DFT results

| formula | symmetry | system | method | electronic density of states near the Fermi level (within about 0.4 eV) [states/eV per atom] |
|---|---|---|---|---|
| TiMoP₂ | #44 | Cl incorporated on the P sublattice (Cl_P) (next to 4 Mo and 2 Ti), 1 in every 18 substituted | r²SCAN | 0.332 |
| Ti4Pt12Si15Ge | Cm | - | TPSS | 0.489 |
| HfNbCN | #160 | B incorporated on the N sublattice (B_N), 1 in every 7 substituted | r²SCAN | 0.294 |
| Ba₂YCu₃O₈ | #123 | La incorporated on the Ba sublattice (La_Ba), 1 in every 4 substituted | r²SCAN | 0.339 |
| ThGeSe | #139 | Cl incorporated on the Se sublattice (Cl_Se), Cl doping level: 25% | DFT-LDA | 0.298 |
| NbMo₃As₄ | #6 | P incorporated on the As sublattice (P_As) (site 1 of 4), -1% biaxial strain in the (001) plane (indexed on the ordered cell), 1 in 16 | GGA-PBE | 0.561 |
| CoNi3Si8 | Pm-3m | Mn substituting for Ni, 1 in 6 | GGA-PBEsol | 0.248 |
| Ga3AlN3P | P3m1 | Si substituting for Ga (site 1 of 3), 16.7% Si | r²SCAN | 0.108 |